DFT results

CeNb5Ru4 (P4/m, no. 83) | DFT-r2SCAN | ΔHf -0.23 eV atom⁻¹
CuNi3O4 (Pm-3m, no. 221) | DFT-r2SCAN | ρ 6.96 g/cm3 | decomposition energy (negative if stable) 46 meV atom⁻¹ | E_coh 4.67 eV atom⁻¹
EuNi3Cu2 (P6/mmm, no. 191) | DFT-r2SCAN | largest atom-resolved magnetic moment 6.63 μ_B | μ_0M_s 0.85 T | unsigned degree of spin polarisation at EF 74 % | ferromagnetic stabilization energy relative to the lowest competing magnetic order 28 meV per magnetic atom
Cs2Li2PbO4 (C2/m, no. 12) | DFT-r2SCAN | mean atomic volume 15.9 Å³ per atom